Computed values

HF-induced splitting of Si(OH)F2-GeH3 (SiGe model cluster) at its Si–Ge bond under aqueous conditions, microsolvated by 3 extra waters, 1 mol/L etchant, associative route; ωB97M-V/SMD//B3LYP-D4 (remark: this method missed its lab check; ωB97M-V's barriers for Ge and SiGe are far above those from measured etch rates); gas-phase electronic energy term in the Gibbs free energy barrier ΔG‡ at 25 °C 82.0 kJ mol⁻¹; continuum solvation contribution to the Gibbs energy of activation at 25 °C -57.9 kJ mol⁻¹; ΔZPVE term in ΔG‡ (25 °C) 2.4 kJ mol⁻¹; thermal enthalpy component of the free energy barrier at 25 °C 2.3 kJ mol⁻¹; −TΔ‡S (25 °C) 43.7 kJ mol⁻¹
the aqueous cleavage of the Si-O bond of Si(OH)-O at a corner of the cube Si8O12, whose other corners bear H (a cluster model of SiO2) by acid hydrolysis with H3O⁺, 3 further explicit waters, etchant at 1 mol/L, associative path; ωB97M-V/SMD//B3LYP-D4 (remark: this method missed its lab check; probably too high, as the hydronium must stay beside the bond); gas-phase electronic energy term in the Gibbs free energy barrier ΔG‡ at 25 °C 2.5 kJ mol⁻¹; continuum solvation contribution to the Gibbs energy of activation at 25 °C 37.5 kJ mol⁻¹; ΔZPVE term in ΔG‡ (25 °C) 4.0 kJ mol⁻¹; thermal enthalpy component of the free energy barrier at 25 °C 0.6 kJ mol⁻¹; −TΔ‡S (25 °C) 53.6 kJ mol⁻¹
H3PO4-induced splitting of Ga(OH)2(H2O)-PH2 (GaP model cluster) at its Ga–P bond under aqueous conditions, 6 additional explicit waters, etchant concentration 1 mol/L, via initial coordination of the entering group to the metal; ωB97M-V/SMD//B3LYP-D4 (remark: this method missed its lab check; the metal has fewer neighbors than in many solids, so may react far more easily than its film; the metal may hold too few waters; ωB97M-V's barriers on metals are below measured ones); gas-phase electronic energy term in the Gibbs free energy barrier ΔG‡ at 25 °C 114.9 kJ mol⁻¹; continuum solvation contribution to the Gibbs energy of activation at 25 °C -39.3 kJ mol⁻¹; ΔZPVE term in ΔG‡ (25 °C) -11.7 kJ mol⁻¹; thermal enthalpy component of the free energy barrier at 25 °C -2.8 kJ mol⁻¹; −TΔ‡S (25 °C) 7.9 kJ mol⁻¹
H2F3⁻ attack on the Si-O bond of Si(OH)2-O in the Si(OH)2O(SiH2O)3 ring, a cluster model of SiO2, in water, microsolvated by 3 extra waters, 1 mol/L etchant, associative route; ωB97M-V/SMD//B3LYP-D4 (remark: this method missed its lab check); gas-phase electronic energy term in the Gibbs free energy barrier ΔG‡ at 25 °C -98.4 kJ mol⁻¹; continuum solvation contribution to the Gibbs energy of activation at 25 °C 59.6 kJ mol⁻¹; ΔZPVE term in ΔG‡ (25 °C) 13.3 kJ mol⁻¹; thermal enthalpy component of the free energy barrier at 25 °C -5.0 kJ mol⁻¹; −TΔ‡S (25 °C) 69.1 kJ mol⁻¹